Formula & Case & Theory & Remark & (+2/+1) double donor level above the valence band [eV] & (+2/+1) double donor level below the conduction band [eV] \\
\hline
m-hafnia & Co$_\text{Hf}$, total spin moment of 3 μB in the +2 charge state and 2 μB in the +1 charge state, with a metastable structure in the +2 charge state & r²SCAN & the same atoms are lower as another defect; the spin is unsure; one charge would lose its carrier to a band; the host itself traps this carrier about as well; this method missed its lab check & -0.18 & 4.77 \\